Formula, Space group, Case, Method, Remark, Result
AgInP2Se6, "P-31c, trigonal", "sheet, layer number N = 1", mBEEF, -, ionization potential 5.88 eV
FeRhPd, P4/nmm, -, DFT-PBEsol, -, mean density of states in a window of roughly ±0.2 eV centred on EF 1.068 states/eV per atom; spin polarization ratio near the Fermi energy 2.17 %; VRH shear modulus G 98.64 GPa; polycrystalline Young's modulus (Hill) 255.8 GPa; second-order elastic constant C11 372.1 GPa; second-order elastic constant C12 100.7 GPa
(010) CsHSe surface, "P21/m, monoclinic", film 11.1 angstroms in thickness, mBEEF, -, ionization potential 4.69 eV
(001) ZrIrGa2 surface, "Cmcm, orthorhombic", film 12.8 angstroms in thickness, DFT-PBEsol, -, γ_surf 1.84 J/m2
bixbyite Ga2O3, -, "v_Ga× (site 2 of 2), 40-atom supercell", LAK, -, net magnetic moment of the simulation cell (spin only) 3 μ_B; highest spin moment of any atom 0.303 μ_B
Ti2MoAl5, "P4/mmm, tetragonal", "v_Mo×, 32-site supercell, all Δμ = 0 relative to the elemental phases", DFT (LDA), doubtful: it includes the strain energy of another functional's geometry, formation energy E_f 0.70 eV
(001) Cr4SnS8 surface, "F-43m, cubic", film 15.0 angstroms in thickness, DFT-HSE06, -, net magnetization 0.92 μ_B/atom
SnAu2SbBi2, Cm, -, DFT-PBEsol, -, average volume per atom 26.8 Å³/atom